Computed values

| Formula | Functional | Relative energy E_rel (reference: P2/c structure) [meV per atom] |
|---|---|---|
| zinc-blende SnGe | GFN1-xTB (tight binding) | 118.8 |